hexagonal Cr4ZnGaC2 in No. 187 by r2SCAN -> G 87 GPa, Young modulus 214 GPa
cubic CrRh7 in No. 225 by r2SCAN -> net spin moment 0.21 μB/atom
Mg2Nb2O7 in P21/c by r2SCAN -> ΔE_f -2.92 eV/atom
orthorhombic Zr6O2N in No. 58, neutral V(N), N-rich by r2SCAN -> E_form 3.89 eV
hexagonal CePdAs in No. 194 by r2SCAN+rVV10 (remark: the magnetic order is undecided) -> net spin moment 0.34 μB/atom
Ca8Mg8ZrO4(AsO4)7F8 in C2 by r2SCANh -> density ρ 3.79 g/cm³, signed distance to the hull of all other phases (positive above) 53 meV/atom
Ca3Ga3Si2 in Cmcm, (010) surface by r2SCAN -> surface energy per unit area 0.68 J/m²
tetragonal RbY(SeO4)2 in No. 82 by r2SCAN -> ΔE_f -1.59 eV/atom